Calculations on the reaction SiH2Cl* → SiH2* + Cl* (decomposition of an adsorbed fragment; the group's Cl moves to a surface Si atom that is three or more bonds from its site, and its Si atom bonds to a surface Si atom that is two bonds from its site) at the two atoms of one dimer (Si-SiH2Cl and Si-Cl) on otherwise clean Si(001)-2×1 with in-plane strain ε∥ = −3.0% (2.22 nm² cell) with rev-vdW-DF2//r²SCAN+rVV10 (remark: not checked against measurements; a state with two lone dangling bonds may have a lower, spin-polarized form) yield a net energy change on reaction, ΔE of -0.27 eV.
With r2SCAN, we obtain for an extra Rb atom in amorphous Si3N4 (charge +1, mean over cells' lowest sites) (remark: a learned potential made the glass; the guest binds to a flaw of the glass in some cells) a Bader charge on the Rb atom of 0.79 e and a N↑ − N↓ of 0 μ_B.
With r2SCAN, we obtain for an In atom (with a share of the trapped electrons; neighbours O at 2.17, 2.18, 2.24, 2.34 and 2.48 Å; nearest metal In at 2.77 Å; 2.74 Å from the defect) at interstitial H (charge -1; as a hydroxyl; nearest metals Ga at 2.4 Å, Ga at 2.7 Å, In at 2.7 Å, Ga at 2.9 Å and Ga at 3.6 Å) in In-Ga-O in the amorphous phase (In:Ga at. ratio 1:5) (remark: such values missed their lab check, which had only other elements; a learned potential made the glass; metals trap two of the electrons, and in HSE06 such forms are almost never as stable as charge +1; includes a lasting rearrangement of the glass) a C_Q(¹¹⁵In) of -298 MHz and a η_Q of 0.47.
Calculations on the reaction Si-N + CH3OH → Si-OCH3 + H-N of one molecule with one Si-N bond in hydrogenated amorphous silicon carbonitride (SiCN:H) with 39% H (modelled as Si36N22C28H54) (at one 1.76 Å bond picked as typical, with the attacked Si bonded to 4 N, and the leaving N to 1 H and 2 Si at angles of 112° and 113° to the bond, with the molecule beside it, before it reacts) with r²SCAN+rVV10 (remark: the glass is a bond-switching model) yield a net charge on the attacked Si by Bader partitioning of 3.08 e, a net Bader charge on the departing N of -2.01 e, a Bader charge q of the O from the incoming molecule of -1.21 e and a net atomic charge of the transferred H from Bader analysis of 0.62 e.